Simulation summary

Task: estimate the ωB97M-V//r2SCAN+rVV10 result for the reaction Al* + 3 F* + 2 CH3CN(g) → Al vacancy + AlF3(CH3CN)2(g) at a top Al atom (originally bonded to 5 F) on surface site with coordination number 5 on α-AlF3(01-12) (1.92 nm² surface cell) (remark: not checked against measurements).
Answer: overall reaction energy per atom removed 3.64 eV